DFT results

compound; symmetry; functional; electron DOS mass [m_0]; effective electron mass m_n* in the direction of lowest mass [m_0]; effective electron mass m_n* in the direction of largest mass [m_0]; interband spacing to the next-higher band at the electron band edge [eV]; DOS effective mass m_d* for holes [m_0]; m_h* along the lightest direction [m_0]
rhombohedral LuInF₆; R-3, rhombohedral; r2SCAN+rVV10; 0.58; 0.57; 0.60; 3.77; 33.91; 17.88
orthorhombic HgZn₂F₆; Pnma, orthorhombic; r2SCAN+rVV10; 0.45; 0.44; 0.47; 1.26; 7.34; 1.24
trigonal cadmium metaarsenate; P-31m, trigonal; r2SCAN+rVV10; 0.29; 0.28; 0.34; 2.94; 7.30; 1.51
hexagonal InGaO₃; P6₃/mmc, hexagonal; r²SCAN; 0.22; 0.22; 0.23; 2.36; 7.81; 1.52
Rb2SiCl6; Fm-3m; r2SCAN+rVV10; 0.55; 0.57; 0.57; 3.14; 7.64; 2.12
monoclinic ZnIn₂O₂Cl₄; C2/m, monoclinic; r²SCAN; 0.42; 0.36; 0.49; 1.89; 3.63; 0.88
TiGeSi2O8; P-4m2; r2SCAN+rVV10; 3.27; 2.33; 20.2; 0.49; 5.56; 3.53
monoclinic SbO(AsO₄); C2/c, monoclinic; r2SCAN+rVV10; 0.44; 0.41; 0.49; 2.44; 5.52; 2.40
rhombohedral YBiCl₆; R3, rhombohedral; r2SCAN+rVV10; 6.03; 4.41; 15.66; 0.51; 14.10; 6.03
Na2TiCl6; P-31m; r2SCAN+rVV10; 12.28; 6.70; 7.98; 0.11; 6.14; 1.23
cubic rubidium hexachlorostannate; Fm-3m, cubic; r2SCAN+rVV10; 0.48; 0.50; 0.50; 3.54; 7.63; 2.01
monoclinic gallium monochloride; C2/m, monoclinic; r2SCAN+rVV10; 0.61; 0.37; 1.04; 0.84; 1.21; 0.06
trigonal TlGaF₆; P312, trigonal; r²SCAN; 0.49; 0.47; 0.52; 5.00; 5.00; 3.39
cubic PbCuBS₃; P2₁3, cubic; r2SCAN+rVV10; 0.80; 0.86; 0.86; 0.62; 5.88; 2.49
monoclinic Rb₂TiCl₄F₂; C2/m, monoclinic; r2SCAN+rVV10; 4.97; 2.72; 41.68; 0.75; 2.65; 1.16
tetragonal TlBeF₅; I-4, tetragonal; r2SCAN+rVV10; 0.70; 0.53; 0.84; 5.00; 11.86; 0.87
orthorhombic HfSnO₄; Cmmm, orthorhombic; r2SCAN+rVV10; 0.37; 0.34; 0.43; 2.00; 1.76; 1.70
GaOCl; Pmmn; r2SCAN+rVV10; 0.37; 0.32; 0.44; 1.52; 9.57; 1.25
tetragonal HgThV₂O₈; I-4m2, tetragonal; r2SCAN+rVV10; 1.58; 1.01; 2.15; 0.46; 17.13; 7.14
monoclinic Be₂InF₇; P2₁, monoclinic; r2SCAN+rVV10; 0.78; 0.73; 0.89; 1.43; 22.38; 18.14
SnSiO4; Cmcm; r2SCAN+rVV10; 0.34; 0.33; 0.38; 3.98; 1.96; 0.84
monoclinic Y(TeO₃)F; P2₁/m, monoclinic; r2SCAN+rVV10; 1.63; 1.01; 3.93; 1.87; 5.76; 0.83
tetragonal TlInCl₄; I-42m, tetragonal; r2SCAN+rVV10; 2.75; 1.74; 3.68; 2.66; 0.84; 0.58
trigonal SrCd₂Br₆; P-31m, trigonal; r²SCAN; 0.36; 0.36; 0.41; 0.87; 11.38; 1.65